transition state 1 in the aqueous-phase Zr–O scission of the ZrO2 model cluster Zr(OH)2F-OZr(OH)3 by HF, 3 further explicit waters, etchant at 1 mol/L, a path on which the metal first binds the new group; at this point: Zr-F forms and H transfer / B3LYP-D4/C-PCM / d(Zr–O) for the bond to the leaving group: 2.346 Å / imag. freq. (abs. value): 148 1/cm / Zr···F distance for the bond being formed: 2.572 Å / angle between the incoming and leaving groups at the reaction center: 56 °
first intermediate in the cleavage of the Zr–O bond of the ZrO2 cluster model Zr(OH)3-OZr(OH)3 by HF2⁻ in water, 3 further explicit waters, etchant at 1 mol/L, a path on which the metal first binds the new group; at this point: with the bond whole and a new group other than water on the metal / B3LYP-D4/C-PCM / d(Zr–O) for the bond to the leaving group: 2.017 Å / d(Zr–F) of the new bond: 2.030 Å / angle θ between the newly formed bond and the bond to the leaving group (LG): 98 °
TS2 for Zr–O bond cleavage in Zr(OH)3-OZr(OH)3 (ZrO2 cluster model) by aqueous HF2⁻, 3 further explicit waters, etchant at 1 mol/L, a path on which the metal first binds the new group; at this point: Zr-F forms / B3LYP-D4/C-PCM / d(Zr–O) for the bond to the leaving group: 1.981 Å / imag. freq. (abs. value): 114 1/cm / Zr···F distance for the bond being formed: 2.981 Å / angle between the incoming and leaving groups at the reaction center: 75 °
gaseous Zr(OH)⁻, triplet, anion of: hydroxozirconium / ωB97X-D3(BJ) / internuclear separation R(Zr–O): 1.991 Å
gaseous Zr(OiPr)2⁺, doublet, cation of: diisopropoxozirconium / ωB97X-D3(BJ) / r(Zr-O) (center to ligand): 1.843 Å / O-Zr-O bond angle: 111 °
transition state 1 in the aqueous-phase Zr–O scission of the ZrO2 model cluster Zr(OH)3-OZr(OH)3 by NH3, 3 further explicit waters, etchant at 1 mol/L, a path on which the metal first binds the new group; at this point: Zr-N forms / B3LYP-D4/C-PCM / d(Zr–O) for the bond to the leaving group: 2.205 Å / imag. freq. (abs. value): 145 1/cm / Zr···N distance for the bond being formed: 3.228 Å / angle between the incoming and leaving groups at the reaction center: 94 °
gaseous Zr(OH) / PBE0-D3(BJ) / interatomic distance between the central zirconium atom and the oxygen atom of the ligand: 1.857 Å / q_IAO of the central Zr: 0.27 e / Bader charge of the central Zr atom: 0.65 e
2nd intermediate in Zr-O cleavage with HF2⁻(aq) as the etching species and the Zr(OH)2F-OZr(OH)3 cluster standing in for ZrO2, 3 further explicit waters, etchant at 1 mol/L, a path on which the metal first binds the new group; at this point: with the bond whole and a new group other than water on the metal / B3LYP-D4/C-PCM / d(Zr–O) for the bond to the leaving group: 2.180 Å
gaseous Zr(OtBu), name: (tert-butoxo)zirconium / ωB97X-D3(BJ) / internuclear separation R(Zr–O): 1.855 Å
gaseous Zr(OiPr)⁻, triplet, anion of: isopropoxozirconium / ωB97X-D3(BJ) / internuclear separation R(Zr–O): 1.962 Å
gaseous Zr(OMe)3, name: trimethoxozirconium / ωB97X-D3(BJ) / r(Zr-O) (center to ligand): 1.932 Å / O-Zr-O bond angle: 120 °